Computed values

baddeleyite-type hafnia, Y_{Hf}–Mg_{Hf} pair by HSE06 (remark: shallow levels aren't counted) -> most negative stable charge state -3 e